Relaxed structures from a DFT study of atomic Ru adsorbed on Ru/Si-terminated CsCl-type RuSi(110) precovered with 12.3 Si per nm²

They can include metastable forms and reference structures, such as a clean host or a free molecule. Learned potentials proposed many of the starting structures, and made any amorphous part.

A slab (Ru33Si44), relaxed in rev-vdW-DF2 with the first 32 atoms held:
77
Lattice="10.1525 0 0 -3.3842 9.5719 0 0 0 22.5" pbc="T T F"
Ru 0.846 1.196 6
Si 3.384 1.196 6
Ru 5.922 1.196 6
Si 8.46 1.196 6
Si 0 3.59 6
Ru 2.538 3.59 6
Si 5.076 3.59 6
Ru 7.614 3.59 6
Ru -0.846 5.982 6
Si 1.692 5.982 6
Ru 4.23 5.982 6
Si 6.768 5.982 6
Si -1.692 8.375 6
Ru 0.846 8.375 6
Si 3.384 8.375 6
Ru 5.922 8.375 6
Si 0 0 8.072
Ru 2.538 0 8.072
Si 5.076 0 8.072
Ru 7.614 0 8.072
Ru -0.846 2.393 8.072
Si 1.692 2.393 8.072
Ru 4.23 2.393 8.072
Si 6.768 2.393 8.072
Si -1.692 4.786 8.072
Ru 0.846 4.786 8.072
Si 3.384 4.786 8.072
Ru 5.922 4.786 8.072
Ru -2.538 7.179 8.072
Si 0 7.179 8.072
Ru 2.538 7.179 8.072
Si 5.076 7.179 8.072
Ru 5.921 1.215 10.111
Si 8.453 1.187 10.142
Ru 2.519 3.593 10.143
Ru 7.632 3.584 10.134
Ru -0.835 5.97 10.141
Ru 4.252 5.964 10.142
Ru 0.826 8.403 10.099
Si 3.37 8.354 10.128
Ru 5.915 8.376 10.135
Ru 0.854 1.189 10.154
Si 3.409 1.231 10.165
Si -0.021 3.558 10.202
Si 5.079 3.605 10.15
Si 1.673 5.944 10.154
Si 6.79 6.003 10.191
Si -1.664 8.411 10.178
Ru 2.438 7.157 12.1
Si 5.08 0 12.175
Ru 2.639 0.081 12.249
Ru 9.223 2.239 12.233
Si 1.737 2.399 12.215
Si 6.743 2.439 12.2
Ru 4.298 2.513 12.205
Si 8.47 4.74 12.226
Ru 6.048 4.848 12.204
Si 0.01 7.163 12.169
Ru -2.473 7.275 12.213
Ru 4.143 9.519 12.179
Si 6.766 9.539 12.21
Ru 0.77 4.692 12.267
Si 3.362 4.833 12.257
Si 5.122 7.223 12.256
Ru 4.17 6.112 14.129
Si 7.669 1.301 14.329
Si 6.415 5.796 14.383
Si 4.128 8.449 14.379
Si -0.075 1.563 14.506
Si 5.232 1.943 14.511
Si 3.736 3.739 14.524
Si 0.258 5.656 14.546
Si 1.859 7.379 14.482
Si -1.786 9.301 14.453
Si 0.605 9.49 14.538
Si 1.288 3.539 14.568
Si -1.781 6.926 14.618

A slab (Ru33Si44), relaxed in rev-vdW-DF2 with the first 32 atoms held:
77
Lattice="10.1525 0 0 -3.3842 9.5719 0 0 0 22.5" pbc="T T F"
Ru 0.846 1.196 6
Si 3.384 1.196 6
Ru 5.922 1.196 6
Si 8.46 1.196 6
Si 0 3.59 6
Ru 2.538 3.59 6
Si 5.076 3.59 6
Ru 7.614 3.59 6
Ru -0.846 5.982 6
Si 1.692 5.982 6
Ru 4.23 5.982 6
Si 6.768 5.982 6
Si -1.692 8.375 6
Ru 0.846 8.375 6
Si 3.384 8.375 6
Ru 5.922 8.375 6
Si 0 0 8.072
Ru 2.538 0 8.072
Si 5.076 0 8.072
Ru 7.614 0 8.072
Ru -0.846 2.393 8.072
Si 1.692 2.393 8.072
Ru 4.23 2.393 8.072
Si 6.768 2.393 8.072
Si -1.692 4.786 8.072
Ru 0.846 4.786 8.072
Si 3.384 4.786 8.072
Ru 5.922 4.786 8.072
Ru -2.538 7.179 8.072
Si 0 7.179 8.072
Ru 2.538 7.179 8.072
Si 5.076 7.179 8.072
Ru 0.841 1.21 10.102
Si 3.397 1.196 10.148
Ru 5.924 1.194 10.122
Si 8.444 1.198 10.136
Ru 7.625 3.576 10.123
Ru -0.849 5.967 10.142
Si 6.763 5.97 10.148
Si -1.687 8.373 10.107
Ru 0.837 8.373 10.116
Ru 5.905 8.376 10.114
Si 0.014 3.594 10.174
Ru 2.554 3.607 10.185
Si 5.103 3.582 10.207
Si 1.689 5.971 10.182
Ru 4.217 5.991 10.199
Si 3.358 8.356 10.195
Si 6.751 9.563 12.1
Si 5.06 0.005 12.191
Ru 7.596 0.007 12.194
Si 1.732 2.347 12.16
Ru 4.233 2.319 12.232
Ru 9.309 2.337 12.198
Si 6.793 2.434 12.226
Si 8.462 4.713 12.243
Ru 6.006 4.822 12.22
Si -0.079 7.196 12.219
Si 5.117 7.214 12.246
Ru 7.597 7.213 12.17
Ru -0.896 9.55 12.152
Si 3.46 4.744 12.269
Ru 0.757 4.775 12.271
Ru 2.363 7.216 12.261
Si -2.449 8.688 14.237
Si 9.393 0.973 14.308
Si 0.606 3.021 14.345
Si 7.463 6.025 14.319
Si 3.754 7.604 14.315
Si 3.126 3.056 14.395
Ru 2.718 5.378 14.395
Si 5.075 5.585 14.389
Si 4.795 1.348 14.528
Si -0.327 5.191 14.538
Si 1.087 7.081 14.539
Si -0.107 9.101 14.456
Si 7.123 0.366 14.603

A slab (Ru33Si44), relaxed in rev-vdW-DF2 with the first 32 atoms held:
77
Lattice="10.1525 0 0 -3.3842 9.5719 0 0 0 22.5" pbc="T T F"
Ru 0.846 1.196 6
Si 3.384 1.196 6
Ru 5.922 1.196 6
Si 8.46 1.196 6
Si 0 3.59 6
Ru 2.538 3.59 6
Si 5.076 3.59 6
Ru 7.614 3.59 6
Ru -0.846 5.982 6
Si 1.692 5.982 6
Ru 4.23 5.982 6
Si 6.768 5.982 6
Si -1.692 8.375 6
Ru 0.846 8.375 6
Si 3.384 8.375 6
Ru 5.922 8.375 6
Si 0 0 8.072
Ru 2.538 0 8.072
Si 5.076 0 8.072
Ru 7.614 0 8.072
Ru -0.846 2.393 8.072
Si 1.692 2.393 8.072
Ru 4.23 2.393 8.072
Si 6.768 2.393 8.072
Si -1.692 4.786 8.072
Ru 0.846 4.786 8.072
Si 3.384 4.786 8.072
Ru 5.922 4.786 8.072
Ru -2.538 7.179 8.072
Si 0 7.179 8.072
Ru 2.538 7.179 8.072
Si 5.076 7.179 8.072
Ru 5.935 1.189 10.122
Si 8.457 1.198 10.147
Ru 7.624 3.576 10.108
Ru -0.86 5.986 10.099
Si 6.771 5.979 10.149
Si -1.671 8.396 10.145
Ru 0.841 8.377 10.122
Ru 5.927 8.376 10.096
Ru 0.863 1.213 10.169
Si 3.4 1.203 10.152
Si -0.019 3.59 10.163
Ru 2.548 3.583 10.204
Si 5.074 3.585 10.215
Si 1.669 5.966 10.17
Ru 4.197 5.985 10.155
Si 3.372 8.36 10.157
Ru -2.541 7.216 12.145
Si -3.376 9.548 12.126
Si 6.811 2.416 12.206
Ru 9.241 2.361 12.23
Ru 0.704 4.747 12.193
Ru 5.98 4.824 12.164
Si 8.404 4.767 12.248
Si -0.022 7.164 12.161
Ru 2.471 7.172 12.229
Si 5.082 7.15 12.192
Si 1.761 9.548 12.25
Ru 4.264 9.517 12.171
Ru -0.758 9.553 12.238
Ru 4.372 2.292 12.259
Si 1.751 2.403 12.264
Si 3.263 4.844 12.282
Si 9.31 0.987 14.273
Si 0.581 3.075 14.325
Si 3.965 3.816 14.33
Si -2.196 9.123 14.345
Ru 2.639 1.765 14.425
Si 3.691 7.33 14.433
Si 0.325 9.142 14.431
Si 5.115 1.527 14.499
Si -0.27 5.289 14.534
Si 5.534 5.657 14.466
Si 7.765 6.658 14.514
Si 7.134 0.144 14.564
Si 1.358 7.001 14.56
